First-principles data

LaPt2Au4 [I4/mmm] was studied in r2SCAN, where its resistivity times mean free path along worst axis equals 35.4 ×10⁻¹⁶ Ω m².